Compound, Symmetry, System, Method, Remark, Result
krypton dichloride (KrCl2), #136, -, DD-r2SCANH, -, calculated bandgap 7.71 eV
Ga2In5P3As4, #160, -, r2SCAN, -, mass per unit volume 5.104 g/cm^3; avg. NN distance r_NN 2.528 Å; unit-cell edge length a 4.166 Å; lattice parameter c 71.83 Å; ⟨d⟩ from the As site to its 4 NNs 2.580 Å
AgCuB2S4, #82, -1.2% biaxial strain in the (100) plane, r2SCAN+D4, -, elastic strain energy 2.052 meV/atom; ⟨σ_∥⟩ (tension positive) -1.842 GPa
AlPtRhMn, #216, on the lattice of MnCoPtAl, MS0, -, net magnetic moment μ 1.22 μB/atom
MoV2O8, #35, +1% uniaxial strain along [001], r2SCAN, -, elastic strain energy 0.140 meV/atom; applied uniaxial stress (σ > 0 for tension) 0.332 GPa
L12 Cu3Pd, -, -, PBEsol, without LO-TO splitting, highest Γ-point phonon frequency 249 cm^-1
β-PdBi2, -, -, LAK, -, DOS within ~0.2 eV of E_F 0.474 states/eV per atom; average Fermi velocity 7.618 10⁵ m/s
ordered ZnS0.25Se0.5Te0.25, #25, -, HISS, doubtful, orientationally averaged effective hole mass (harmonic average) 0.336 m_0
chalcopyrite BeSiN2, I-42d, +2% biaxial strain in the (110) plane, r2SCANh, -, "calculated direct gap E_g,dir 4.912 eV"
AgSrSi, #119, -, HSE12s, -, DOS within ~0.2 eV of E_F 0.592 states/eV per atom
ordered Mg0.4Cd0.6Se0.2Te0.8, #160, +1.6% biaxial strain in the (10-10) plane, vdW-DF2, -, "calculated direct gap E_g,dir 0.445 eV"
Sc4P3N, #221, -, PET-OMat-S (machine-learned potential), -, Hill shear modulus 67.30 GPa; VRH-averaged elastic modulus E 167.9 GPa; maximum zone-centre vibrational frequency of the computational cell 368.4 cm^-1; isotropic Poisson ratio (VRH) 0.247; polycrystalline longitudinal sound velocity 7.606 km/s; polycrystalline shear wave velocity 4.406 km/s
PtSn2S3Se3, #156, -, PET-OMat-S+D3(BJ) (machine-learned potential), -, min. optical phonon freq. at Γ (imag. as negative) 27.76 cm^-1
Cd2Zn3Se4Te, R3m, -, PBEsol, -, heat of formation -0.54 eV per atom
SnMgK2S4, #121, -, r2SCAN, -, cell volume per atom 25.1 Å³/atom
MgLuNO, #123, -, WC, -, average electron effective mass 0.18 m_0